DFT results

compound & symmetry & case & expt. & functional & remark & result \\
\hline
intermetallic NbRu$_2$Al & No. 225 & - & - & DFT-LDA & - & DOS near E$_F$ (about ±0.2 eV) 0.090 states/eV per atom \\
lithium copper silicide (LiCu$_2$Si) & No. 225 & - & - & GGA-PBEsol & - & DOS near E$_F$ (about ±0.2 eV) 0.222 states/eV per atom; ⟨v$_F$⟩ 10.71 10⁵ m/s; Hill-averaged shear modulus G$_H$ 61.85 GPa; polycrystalline Young's modulus (Hill) 157.9 GPa; C11 154.2 GPa; C12 99.84 GPa \\
WSiC$_2$ & No. 115 & - & - & GGA-PBEsol & - & DOS near E$_F$ (about ±0.2 eV) 0.669 states/eV per atom; ⟨v$_F$⟩ 4.112 10⁵ m/s; Hill-averaged shear modulus G$_H$ 73.13 GPa; polycrystalline Young's modulus (Hill) 197.7 GPa; C11 350.0 GPa; C12 118.5 GPa \\
intermetallic Li$_3$In$_2$ & No. 166 & +1.5% shear deformation between [1$\bar{1}$00] and [0001] & - & GGA-PBEsol & - & DOS near E$_F$ (about ±0.2 eV) 0.209 states/eV per atom; Drude plasma energy ħω_p averaged over directions 5.492 eV; bulk resistivity × MFP, directional mean 16.36 10⁻¹⁶ Ω m²; ΔE vs. the undeformed cell 0.266 meV atom⁻¹; shear component of the stress tensor 0.301 GPa \\
SrSn2Sb2 & P-3m1 & - & - & r²SCAN & - & DOS near E$_F$ (about ±0.2 eV) 0.495 states/eV per atom \\
1T-PtTe$_2$ & - & - & - & GGA-PBE & - & DOS near E$_F$ (about ±0.2 eV) 0.415 states/eV per atom; ⟨v$_F$⟩ 5.350 10⁵ m/s \\
hcp Zn & No. 194 & - & - & GGA-PBE & - & DOS near E$_F$ (about ±0.2 eV) 0.199 states/eV per atom; ⟨v$_F$⟩ 13.88 10⁵ m/s \\
WC-type NbN & - & - & - & LDA (VWN) & - & DOS near E$_F$ (about ±0.2 eV) 0.122 states/eV per atom \\
Ge$_2$SiC & No. 115 & uniaxial ε_[001] = -3%, ε$_⊥$ = 0 & - & GGA-PBE & - & DOS near E$_F$ (about ±0.2 eV) 0.050 states/eV per atom \\
lanthanum aluminum germanide (LaAl$_2$Ge$_2$) & No. 164 & ε_[0001] = +1%, uniaxial & - & AM05 & - & DOS near E$_F$ (about ±0.2 eV) 0.364 states/eV per atom; ΔE vs. the undeformed cell 0.675 meV atom⁻¹; applied uniaxial stress (σ > 0 for tension) 0.800 GPa \\
nickel silicide (Ni$_3$Si) & No. 221 & ε_[110] = -1.6%, uniaxial & - & DFT-LDA & doubtful & DOS near E$_F$ (about ±0.2 eV) 0.435 states/eV per atom \\
WRe & Pm-3m & - & - & r²SCAN & - & DOS near E$_F$ (about ±0.2 eV) 0.809 states/eV per atom \\
intermetallic TiAgIr$_2$ & No. 123 & - & - & GGA-PBE & - & DOS near E$_F$ (about ±0.2 eV) 0.805 states/eV per atom; ⟨v$_F$⟩ 3.008 10⁵ m/s \\
zirconium palladium silicide (ZrPd$_2$Si$_2$) & No. 139 & cell parameters taken from ZrNi$_2$Si$_2$ & - & GGA-PBEsol & - & DOS near E$_F$ (about ±0.2 eV) 0.508 states/eV per atom \\
SrAl2Si2 & P-3m1 & - & - & GGA-PBE & - & DOS near E$_F$ (about ±0.2 eV) 0.131 states/eV per atom \\
fluorite-type NiSi$_2$ & - & uniaxial ε_[001] = -2.25%, ε$_⊥$ = 0 & - & vdW-DF & - & DOS near E$_F$ (about ±0.2 eV) 0.304 states/eV per atom; ⟨v$_F$⟩ 7.117 10⁵ m/s; ΔE vs. the undeformed cell 3.171 meV atom⁻¹; applied uniaxial stress (σ > 0 for tension) -3.293 GPa \\
intermetallic LiIr & No. 187 & - & - & GGA-PBEsol & - & DOS near E$_F$ (about ±0.2 eV) 0.642 states/eV per atom; Hill-averaged shear modulus G$_H$ 67.17 GPa; polycrystalline Young's modulus (Hill) 176.6 GPa; C11 418.7 GPa; C12 207.1 GPa; C13 26.43 GPa \\
NiAs-type RhTe & - & - & - & r²SCAN & - & DOS near E$_F$ (about ±0.2 eV) 0.588 states/eV per atom; ⟨v$_F$⟩ 5.586 10⁵ m/s \\
α-Sn & No. 227 & under biaxial strain of +3% in the (001) plane, other dimensions fixed & - & GGA-PBE & - & DOS near E$_F$ (about ±0.2 eV) 0.123 states/eV per atom; ΔE vs. the undeformed cell 15.16 meV atom⁻¹; ⟨σ$_∥$⟩ (tension positive) 2.065 GPa \\
Y2B & R-3m & on the lattice of Y2C & - & r²SCAN & - & DOS near E$_F$ (about ±0.2 eV) 1.607 states/eV per atom; ⟨v$_F$⟩ 1.943 10⁵ m/s; Drude plasma energy ħω_p averaged over directions 3.150 eV; in-plane Drude plasma frequency 3.505 eV; in-plane ρλ product 9.343 10⁻¹⁶ Ω m² \\
InBP2 & P3m1 & - & - & GGA-PBE & - & DOS near E$_F$ (about ±0.2 eV) 0.102 states/eV per atom \\
Rb & Im-3m & - & - & GGA-PBEsol & - & DOS near E$_F$ (about ±0.2 eV) 0.892 states/eV per atom; ⟨v$_F$⟩ 7.308 10⁵ m/s \\
Heusler ScPd$_2$Sn & No. 225 & - & - & GGA-PBEsol & - & DOS near E$_F$ (about ±0.2 eV) 0.486 states/eV per atom; ⟨v$_F$⟩ 4.957 10⁵ m/s; Hill-averaged shear modulus G$_H$ 35.52 GPa; polycrystalline Young's modulus (Hill) 98.35 GPa; C11 159.4 GPa; C12 133.5 GPa \\
hcp Ag & No. 194 & uniaxial ε_[1$\bar{1}$00] = +3%, ε$_⊥$ = 0 & unstrained Ag (Fm-3m): plasma energy = 8.81 eV & PBE+rVV10L & - & DOS near E$_F$ (about ±0.2 eV) 0.289 states/eV per atom; ⟨v$_F$⟩ 12.96 10⁵ m/s; Drude plasma energy ħω_p averaged over directions 8.951 eV; bulk resistivity × MFP, directional mean 8.477 10⁻¹⁶ Ω m² \\